DFT results

bare Ir(111) substrate, ordered monolayer of the phosphonic acid C11H25O4P (R-PO(OH)2 → RPO3H* + ½ H2, R = 11-hydroxyundecyl), 4.49 molecules per nm², 2 per cell
functional: r²SCAN+rVV10 on rev-vdW-DF2 geometries
remark: not checked against measurements
work function of the bare surface: 5.64 eV

bare Al(111), ordered monolayer of the phosphonic acid C12H27O3P (R-PO(OH)2 → RPO3H* + ½ H2, R = dodecyl), 3.63 molecules per nm², 1 per cell
functional: rev-vdW-DF2
remark: not checked against measurements
work function of the bare surface: 4.28 eV